First-principles data

1. hydrolysis of the Si–F bond of Si(OH)3-F in water, neat H₂O, associative path, 2 added explicit H₂O: ωB97M-V/C-PCM//B3LYP-D4 (remark: this method missed its lab check) G(reactant complex) − G(separated reactants) at 25 °C 7.5 kJ mol⁻¹, relative Gibbs energy of TS1 (Si-O formation, 25 °C, separated reactants taken as zero) 38.6 kJ mol⁻¹, relative free energy ΔG of the adduct IM1 at 25 °C (separated reactants taken as zero) 37.7 kJ mol⁻¹, ΔG(IM2) relative to isolated reactants (adduct, T = 25 °C) 73.3 kJ mol⁻¹, TS3 free energy relative to infinitely separated reactants (Si–F scission with 2 H transfers, T = 25 °C) 87.1 kJ mol⁻¹, G_rel of the product complex (25 °C, reference: infinitely separated reactants) 36.9 kJ mol⁻¹
2. the aqueous cleavage of the Si-C bond of SiF3-CH2OH (a cluster model of a low-k film, as made or after a plasma) by HF2⁻, 3 further explicit waters, etchant at 1 mol/L, associative path: ωB97M-V/C-PCM//B3LYP-D4 (remark: this method missed its lab check) G(reactant complex) − G(separated reactants) at 25 °C 26.0 kJ mol⁻¹, relative free energy ΔG of the adduct IM1 at 25 °C (separated reactants taken as zero) -19.7 kJ mol⁻¹, ΔG(separated reactants → TS2) for Si–F bond formation with transfer of H at 25 °C 3.3 kJ mol⁻¹, ΔG(IM2) relative to isolated reactants (adduct, T = 25 °C) 1.4 kJ mol⁻¹, TS3 ΔG relative to infinitely separated reactants, Si-C cleavage and H transfer, 25 °C 87.2 kJ mol⁻¹, G_rel of the product complex (25 °C, reference: infinitely separated reactants) -132.6 kJ mol⁻¹
3. aqueous cleavage of the Si-O bond of Si(OSi(OH)3)F2-OSi(OH)3 (a cluster model of SiO2) by water (helped by H3PO4), plus 3 explicit H2O, etchant conc. 1 M, proceeding associatively: ωB97M-V/C-PCM//B3LYP-D4 (remark: this method missed its lab check) G(reactant complex) − G(separated reactants) at 25 °C 0.9 kJ mol⁻¹, relative Gibbs energy of TS1 (Si-O formation, 25 °C, separated reactants taken as zero) 45.1 kJ mol⁻¹, relative free energy ΔG of the adduct IM1 at 25 °C (separated reactants taken as zero) 41.6 kJ mol⁻¹, ΔG of TS2 vs. separated reactants (H transfer, 25 °C) 60.0 kJ mol⁻¹, ΔG(IM2) relative to isolated reactants (adduct, T = 25 °C) 38.7 kJ mol⁻¹, ΔG(separated reactants → adduct IM3) at 25 °C 37.7 kJ mol⁻¹
4. aqueous Sn–N bond cleavage by HF and H3O⁺ in the SnF3-NHSn(OH)3 cluster model of an oxidized tin nitride surface, route starting with metal binding of the new group, in 1 M pre-associated etchant with 3 extra explicit solvent waters: LC-ωPBE-D3(BJ)/SMD//B3LYP-D4 (remark: this method missed its lab check; includes the metal's uptake of water; the metal may hold too few waters; forms with a further bridge, which can be much lower, were left out) G(reactant complex) − G(separated reactants) at 25 °C -179.6 kJ mol⁻¹, Gibbs free energy of the first transition state (Sn-F bond formation and 2 H transfers) relative to the separated reactants at 25 °C -130.5 kJ mol⁻¹, ΔG(INT) relative to isolated reactants (bond unbroken, new metal-bound group other than H₂O, T = 25 °C) -205.8 kJ mol⁻¹, relative Gibbs energy of TS2 (Sn-N cleavage and H transfer, 25 °C, separated reactants = 0) -108.1 kJ mol⁻¹, G_rel of the product complex (25 °C, reference: infinitely separated reactants) -240.6 kJ mol⁻¹
5. Si-O bond breaking by F⁻(aq) in SiO2 modeled as a Si(OSiH3)(OH)2-OSiH3 cluster, plus 4 explicit H2O, etchant conc. 1 M, proceeding associatively: PBE0-D3(BJ)/SMD//B3LYP-D4 (remark: this method missed its lab check) G(reactant complex) − G(separated reactants) at 25 °C 4.9 kJ mol⁻¹, relative Gibbs energy of TS1 (Si-F formation, 25 °C, separated reactants taken as zero) 44.7 kJ mol⁻¹, ΔGIM relative to the sum of the isolated reactants (adduct intermediate, T = 25 °C) 27.6 kJ mol⁻¹, ΔG_TS2 relative to the free reactants (Si-O breaking, T = 25 °C) 60.7 kJ mol⁻¹, G_rel of the product complex (25 °C, reference: infinitely separated reactants) 21.3 kJ mol⁻¹
6. Si-O bond cleavage in SiF-O by aqueous H3PO4, at a vertex of the Si6O9 prism on the lateral edge between its two triangles, other vertices bearing H (SiO2 cluster model), plus 3 explicit H2O, etchant conc. 1 M, proceeding associatively: r²SCAN-D4/SMD//B3LYP-D4 (remark: this method missed its lab check) G(reactant complex) − G(separated reactants) at 25 °C 24.6 kJ mol⁻¹, relative Gibbs energy of TS1 (Si-O formation, 25 °C, separated reactants taken as zero) 42.4 kJ mol⁻¹, relative free energy ΔG of the adduct IM1 at 25 °C (separated reactants taken as zero) 29.5 kJ mol⁻¹, ΔG(separated reactants → TS2) for Si–O bond formation with transfer of H at 25 °C 44.8 kJ mol⁻¹, ΔG(IM2) relative to isolated reactants (adduct, T = 25 °C) 41.9 kJ mol⁻¹, ΔG(separated reactants → adduct IM3) at 25 °C 60.2 kJ mol⁻¹
7. the aqueous cleavage of the Zr-O bond of Zr(OSiH3)2(OH)-OSiH3 (a cluster model of a silicate of Zr) by F⁻, 3 further explicit waters, etchant at 1 mol/L, a path on which the metal first binds the new group: ωB97M-V/C-PCM//B3LYP-D4 (remark: this method missed its lab check; includes the metal's uptake of water; the metal may hold too few waters; forms with a further bridge, which can be much lower, were left out) G(reactant complex) − G(separated reactants) at 25 °C -51.7 kJ mol⁻¹, relative Gibbs energy of TS1 (Zr-F formation, 25 °C, separated reactants taken as zero) -21.4 kJ mol⁻¹, free energy of intermediate 1 (bond not yet cleaved, new ligand other than water bound to the metal) at 25 °C with respect to the separated reactants -89.9 kJ mol⁻¹, ΔG‡ of TS2 (2 H transfers) measured from the separated reactants at 25 °C -45.7 kJ mol⁻¹, ΔG of the second intermediate vs. separated reactants (bond intact, new ligand other than H2O on the metal, 25 °C) -60.0 kJ mol⁻¹, ΔG(TS3, Zr–O cleavage) vs. separated reactants at 25 °C -23.7 kJ mol⁻¹
8. aqueous oxidation of the Si-As bond of SiH2(OH)-AsH2 (a cluster model of arsenic-doped silicon) by peracetic acid with HF, 3 more explicit waters, c(etchant) = 1 mol/L, etchant preassembled, oxidation in multiple steps: ωB97M-V/SMD//B3LYP-D4 (remark: this method missed its lab check) G(reactant complex) − G(separated reactants) at 25 °C 17.0 kJ mol⁻¹, ΔG at 25 °C from the separated reactants to the first transition state (Si–O bond formation with hydrogen transfer) 69.1 kJ mol⁻¹, ΔGIM relative to the sum of the isolated reactants (adduct intermediate, T = 25 °C) 66.7 kJ mol⁻¹, Gibbs energy of the second transition state relative to the separated reactants, As-O forms, Si-As breaks, O-O breaks and 2 H transfers, 25 °C 87.8 kJ mol⁻¹, G_rel of the product complex (25 °C, reference: infinitely separated reactants) -385.8 kJ mol⁻¹
9. aqueous HF/H3O⁺ etching of the Si-N bond of Si(NH2)2-NH within the Si(NH2)2NH(SiH2NH)3 ring (cluster representing silicon nitride), reactants plus 3 explicit H2O, preformed etchant complex conc. 1 M, associative mechanism: ωB97M-V/SMD//B3LYP-D4 (remark: this method missed its lab check) G(reactant complex) − G(separated reactants) at 25 °C -29.1 kJ mol⁻¹, relative Gibbs energy of TS1 (Si-O formation, 25 °C, separated reactants taken as zero) -17.1 kJ mol⁻¹, relative free energy ΔG of the adduct IM1 at 25 °C (separated reactants taken as zero) -38.6 kJ mol⁻¹, ΔG‡ of TS2 (2 H transfers) measured from the separated reactants at 25 °C -34.9 kJ mol⁻¹, ΔG(IM2) relative to isolated reactants (adduct, T = 25 °C) -77.4 kJ mol⁻¹, TS3 Gibbs energy vs. free reactants (3 H transfers, 25 °C) -43.5 kJ mol⁻¹
10. the aqueous cleavage of the Si-N bond of Si(OSi(OH)3)(OH)2-NHSiH3 (a cluster model of nitride with silica on it) by HF with HCl, 3 further explicit waters, etchant at 1 mol/L, its parts already together, associative path: PBE0-D3(BJ)/SMD//B3LYP-D4 (remark: this method missed its lab check) G(reactant complex) − G(separated reactants) at 25 °C -6.4 kJ mol⁻¹, ΔG at 25 °C from the separated reactants to the first transition state (Si–F bond formation with hydrogen transfer) 14.6 kJ mol⁻¹, ΔGIM relative to the sum of the isolated reactants (adduct intermediate, T = 25 °C) -28.8 kJ mol⁻¹, ΔG_TS2 relative to the free reactants (Si-N breaking, T = 25 °C) -4.5 kJ mol⁻¹, G_rel of the product complex (25 °C, reference: infinitely separated reactants) -73.6 kJ mol⁻¹
11. HBr-mediated Al–N bond scission in the AlN model cluster Al(OH)2(H2O)-NHAl(OH)2(H2O) in water, route starting with metal binding of the new group, in 1 M pre-associated etchant with 3 extra explicit solvent waters: PBE0-D3(BJ)/SMD//B3LYP-D4 (remark: this method missed its lab check; includes the metal's uptake of water; the metal may hold too few waters; forms with a further bridge, which can be much lower, were left out) G(reactant complex) − G(separated reactants) at 25 °C -37.5 kJ mol⁻¹, relative Gibbs energy of TS1 (Al-Br formation, 25 °C, separated reactants taken as zero) -5.8 kJ mol⁻¹, ΔG(INT) relative to isolated reactants (bond unbroken, new metal-bound group other than H₂O, T = 25 °C) -11.1 kJ mol⁻¹, ΔG_TS2 relative to the free reactants (Al-N breaking, T = 25 °C) 38.2 kJ mol⁻¹, G_rel of the product complex (25 °C, reference: infinitely separated reactants) -54.2 kJ mol⁻¹
12. the aqueous oxidation of the Si-As bond of SiH2(OH)-AsH2 (a cluster model of arsenic-doped silicon) by H2O2 with NH3, 3 further explicit waters, etchant at 1 mol/L, its parts already together, multistep oxidation: r²SCAN-D4/SMD//B3LYP-D4 (remark: this method missed its lab check) G(reactant complex) − G(separated reactants) at 25 °C 9.3 kJ mol⁻¹, ΔG at 25 °C from the separated reactants to the first transition state (Si–O bond formation with hydrogen transfer) 37.0 kJ mol⁻¹, ΔGIM relative to the sum of the isolated reactants (adduct intermediate, T = 25 °C) 23.4 kJ mol⁻¹, free energy of the second transition state (formation of the As-O bond, cleavage of the Si-As and O-O bonds and hydrogen transfer) with respect to the isolated reactants at 25 °C 13.2 kJ mol⁻¹, G_rel of the product complex (25 °C, reference: infinitely separated reactants) -364.1 kJ mol⁻¹